Calculated properties

A substitutional Ni impurity at the Mg site in Zn3MgSe4 (space group P-43m, no. 215) (an ordered alloy) was studied in r²SCAN with HSE06 band edges (remark: this method missed its lab check on levels), where its zero phonon line (hole capture at charge -1) equals 2.04 eV, its relaxation energy (hole capture at charge -1) equals 0.23 eV, its mean phonon energy (hole capture at charge -1) equals 21 meV, its lower bound on the Huang Rhys factor (hole capture at charge -1) equals 11.0, its classical barrier to nonradiative capture (hole capture at charge -1) equals 3.55 eV and its emission width at 300 K (hole capture at charge -1) equals 0.26 eV.
an unsupported 5-cation-layer (111) slab cleaved from ferroelectric o-HfO2 (Pca21) (polar axis c, with 4 × (O replaced by NH) on each face per 45 Å² cell) was studied in PBEsol on r²SCAN+rVV10 geometries (remark: not checked against measurements; sensitive to the arrangement of H), where its vacuum level at the polarization's positive face minus that at its negative face equals -1.31 eV.
Within CCSD(T)//ωB97X-D3(BJ), cleavage of the TiF3(AsH3)–F bond in gas-phase TiF4(AsH3) (remark: not checked against measurements; some of this molecule's thresholds have a large triples correction) is found to have a bond dissociation energy at 0 K of 5.60 eV.
The O atom (of those within 4 Å) whose 1s level changes most at an O vacancy holding one H (charge +1) in amorphous In-Ga-Zn-O (In:Ga:Zn = 5:1:6) was studied in r2SCAN (remark: such values missed their lab check; a learned potential made the glass; some sites include a lasting rearrangement of the glass), where its size of the quadrupole coupling C_Q of ¹⁷O (mean over the 7 sites where it's bonded to 1 In and 3 Zn) equals 2.63 MHz.
Within r2SCAN, an O atom (of a hydroxyl; neighbours Zn at 1.98 Å (which has 4 O), Zn at 2.10 Å (3 O), In at 2.54 Å (6 O); H at 0.966 Å; 0.97 Å from the defect) at interstitial H (charge -1; as a hydroxyl; nearest metals Zn at 2.6 Å, Zn at 2.7 Å, In at 3.0 Å, Ga at 3.5 Å and In at 3.8 Å) in amorphous InGaZnO4 of low density (4.75 g/cm³) (remark: such values missed their lab check; a learned potential made the glass; the structure isn't a minimum in HSE06; metals trap two of the electrons, and in HSE06 such forms are almost never as stable as charge +1; includes a lasting rearrangement of the glass) is found to have a quadrupole coupling C_Q of ¹⁷O of -6.48 MHz and a field-gradient asymmetry η of 0.29.
Within LAK on r²SCAN geometries, a Ga atom (bonded to 5 O at 1.83 to 1.98 Å) in indium gallium oxide (amorphous, 1 In per 1 Ga) (defect-free, quenched sample 6) (remark: such values missed their lab check; a learned potential made the glass) is found to have a quadrupole coupling C_Q of ⁷¹Ga of 28.1 MHz.
Within HISS, H interstitial near the interface of a-SiO2 and the (-201) face of β-phase Ga2O3 (5.2 Å into the β-Ga2O3 from interface 1, bonded to 1 O at charge +1, bonded to 1 Ga at charge -1, Fermi level at the VBM of β-Ga2O3, against H2 molecules) (remark: one site in one model; the H stays a proton, with its electrons on the stack's own atoms; not checked against measurements) is found to have a formation energy (charge 0) of 1.98 eV.
H at an interstitial site neighboring a substitutional Zr impurity at the Y site in cubic yttrium(III) oxide (charge -1, spin 1/2, on the Y site with 6 O at a mean 2.28 Å, about C1 symmetry, nucleus: Zr with 6 O at 2.15 to 2.26 Å, part of the defect and with the most spin) was studied in HSE06 (remark: not checked against measurements), where its quadrupole coupling eQVzz/h of ⁹¹Zr equals -33.3 MHz and its field-gradient asymmetry η equals 0.48.